interstitial O in amorphous InGaZnO4 of low density (4.75 g/cm³), at a site where it rests at charge 0 as a peroxide ion, with O bonded to Ga at 1.86 Å, and O bonded to Zn at 1.97 Å, In at 2.14 Å by DFT-HSE06 (remark: a learned potential made the glass; not checked against measurements, and a related check on crystals missed; a single hole may be bound too weakly; one site in one model) => transition level below conduction band (0/-1) 0.56 eV, transition level below conduction band (-1/-2) 1.29 eV, transition level above valence band (0/-1) 2.01 eV, transition level above valence band (-1/-2) 1.28 eV
amorphous SiO₂ surface bearing 4.1 OH groups per nm², reaction O-H* + (O)2GaMe* → (O)3Ga* + CH4 (later ligand exchange; following O-H* + GaMe3 → O-GaMe2* + CH4 and then O-H* + O-GaMe2* → (O)2GaMe* + CH4; the grafted Ga is bonded to two O of the surface), 1.45 nm² supercell by RPBE//r2SCAN+rVV10 (remark: not checked against measurements; may be largely strain; one patch of a glass that a learned potential made) => reaction energy (to the separated products) 1.09 eV, reaction energy (to the adsorbed products, before desorption) 1.21 eV, desorption energy of the gaseous product -0.12 eV